Simulation summary

Q: What does PBEsol give for AlAsO4 (I-4) (remark: doubtful)?
A: The harmonic mean of the directional hole effective masses is 6.064 m0.

Task: estimate the LDA result for a sheet of 1T-SnSe2 (P-3m1) (1 layer).
Answer: harmonic mean of the directional hole effective masses 0.346 m0

Task: estimate the r2SCAN+D3(BJ) result for WMoS2Se2 (#8).
Answer: harmonic mean of the directional hole effective masses 0.824 m0

Task: estimate the BLYP result for Sr3CaHg2Sn2 (#115) (remark: doubtful: the gap is so narrow that the bands may be inverted).
Answer: harmonic mean of the directional hole effective masses 0.085 m0